DFT results

When the (101̄3) surface of SrPdAs (#194) is calculated with r2SCAN meta-GGA, the surface energy γ is 0.9 J/m2.
We ran r2SCAN meta-GGA on the (110) surface of HfRuBi (#216) and found that its surface energy γ is 1.3 J/m2.
When the (010) surface of Cd₂ZnS₃ (#36) is calculated with r2SCAN+rVV10, the surface energy γ is 0.6 J/m2.
We ran r2SCAN meta-GGA on the (102) surface of MgAl2Te4 (I-4) and found that its surface energy γ is 0.5 J/m2.
When the (110) surface of TaCo₂B₄ (#71) (without spin polarization) is calculated with r2SCAN meta-GGA, the surface energy γ is 2.6 J/m2.
When the (331) surface of MnAl₂O₄ spinel (#227) is calculated with r2SCAN+U+rVV10 (remark: may be polar), the surface energy γ is 2.1 J/m2.
When the (041) surface of In5Sn6 (C2/m) is calculated with RPBE, the surface energy γ is 0.2 J/m2.
We ran r2SCAN+rVV10 on the (010) surface of Ag2HgSnSe3S (Cm) and found that its surface energy γ is 0.5 J/m2.
When the (104) surface of YRh₂Ge₂ (#139) is calculated with r2SCAN meta-GGA, the surface energy γ is 1.4 J/m2.
When the (310) surface of Mg₂CdSe₃ (#36) is calculated with r2SCAN meta-GGA, the surface energy γ is 0.4 J/m2.
When the (113) surface of LaRhBi₂ (#129) is calculated with r2SCAN+rVV10, the surface energy γ is 0.9 J/m2.
When the (001) surface of MoPt2-type WPt₂ is calculated with r2SCAN meta-GGA, the surface energy γ is 2.5 J/m2.
When the (01-2) surface of VS2I2 (P-1) is calculated with r2SCAN+D4, the surface energy γ is 0.2 J/m2.
We ran r2SCAN meta-GGA on the (001) surface of MgHgS2 (P-4m2) (remark: may be polar) and found that its surface energy γ is 1.6 J/m2.
When the (001) surface of Ba₄CaCrSi₈B₄O₂₈ (#42) is calculated with r2SCAN meta-GGA (remark: may be polar), the surface energy γ is 1.3 J/m2.
We ran r2SCAN meta-GGA on the (111) surface of Cu₃SbSe₄ (#121) and found that its surface energy γ is 0.3 J/m2.
When the (411) surface of AgAl₈ (#139) is calculated with r2SCAN meta-GGA, the surface energy γ is 1.0 J/m2.
When the (100) surface of beta-Ti₃Au is calculated with r2SCAN meta-GGA, the surface energy γ is 2.2 J/m2.
We ran r2SCAN meta-GGA on the (101̄5) surface of Ce₃Al₄Si₆ (#164) and found that its surface energy γ is 0.9 J/m2.
We ran r2SCAN meta-GGA on the (021) surface of CaRhSn₂ (#63) and found that its surface energy γ is 0.8 J/m2.
When the (001) surface of Ba4Fe4O11 (P1) is calculated with r2SCAN meta-GGA (remark: may be polar), the surface energy γ is 0.8 J/m2.
We ran r2SCAN meta-GGA on the (13-1) surface of Sc11InAl12N24 (Pm) and found that its surface energy γ is 1.7 J/m2.
We ran r2SCAN meta-GGA on the (11-1) surface of GaNb(PO4)2(SO4) (Cc) (remark: may be polar) and found that its surface energy γ is 0.9 J/m2.
We ran r2SCAN meta-GGA on the (013) surface of Hf₃Os (#71) and found that its surface energy γ is 2.1 J/m2.
When the (021) surface of Nd₈Cr₇RhO₂₄ (#2) is calculated with r2SCAN+U, the surface energy γ is 1.6 J/m2.
When the (100) surface of ThHf₂N₄ (#62) is calculated with r2SCAN meta-GGA, the surface energy γ is 1.6 J/m2.
We ran r2SCAN meta-GGA on the (331) surface of L21 Co₂MnSn and found that its surface energy γ is 2.0 J/m2.
We ran r2SCAN meta-GGA on the (210) surface of ZrCrSi (#62) and found that its surface energy γ is 1.9 J/m2.
We ran r2SCAN meta-GGA on the (011̄) surface of RhGe₁₅Te₈Se₈ (#1) and found that its surface energy γ is 0.3 J/m2.
When the (110) surface of Cr₄Al₁₃Si₄ (#216) is calculated with r2SCAN meta-GGA, the surface energy γ is 1.6 J/m2.
When the (201) surface of SrRh₄As₂ (#136) is calculated with r2SCAN meta-GGA, the surface energy γ is 1.4 J/m2.
We ran r2SCAN meta-GGA on the (102) surface of ZrPtGe₂ (#129) and found that its surface energy γ is 1.3 J/m2.